Calculated properties

[MACE-MPA-0+D3(BJ) (machine-learned potential)] InNb2S8Sc (space group P2): formation energy = -0.99 eV per atom
[LDA] ORb2S2Zn2 (space group C2/m) (remark: doubtful: it includes the strain energy of another functional's geometry): formation energy = -1.29 eV per atom
[vdW-DF3-opt2] KAlSe2 (space group C2): formation energy = -1.10 eV per atom
[r2SCAN] K4Li4Se3Te (space group Pm): formation energy = -1.33 eV per atom
[OFR2] AlPtSr2 (space group R3m): formation energy = -0.67 eV per atom
[MS-B86bl] CsF6Os (space group R-3m): formation energy = -1.99 eV per atom
[LDA] GaNiY (space group P6_3/mmc) (remark: doubtful: it includes the strain energy of another functional's geometry): formation energy = -0.64 eV per atom
[PBEsol] AuNbTi2 (space group P4/mmm): formation energy = -0.29 eV per atom